Compound & Case & Theory & Remark & avg. cation Bader charge, cation plane no. 13 [e] & avg. cation Bader charge, cation plane no. 14 [e] & avg. cation Bader charge, cation plane no. 15 [e] & avg. cation Bader charge, cation plane no. 16 [e] & avg. cation Bader charge, cation plane no. 17 [e] \\
\hline
metal–ferroelectric–metal stack (P4mm PbTiO3 (001) film, IrAl (001) electrodes with Ir termination, short-circuited) & 17 cation planes with PbO outermost, IrAl (structure type CsCl) strained to the film's in-plane cell, sharp-interface monodomain model, planes indexed across the film from the tail to the head of P & r²SCAN+rVV10 & not checked against measurements; the electrode is strained by up to 8.3% & 1.43 & 2.29 & 1.43 & 2.28 & 1.12 \\